Computed values

| Crystal | Space group | Case | Functional | Result |
|---|---|---|---|---|
| PdAg$_2$O$_4$ | P4$_2$/mmc | no spin | PBE | theoretical density 6.79 g cm⁻³; energy of cohesion 3.15 eV atom⁻¹; D(E$_F$) 0.21 per eV per atom |
| Ca2ZrSi4O12 | P21/m | - | r2SCAN | theoretical density 3.09 g cm⁻³; energy relative to the most stable decomposition products 12 meV/atom; energy of cohesion 6.57 eV atom⁻¹ |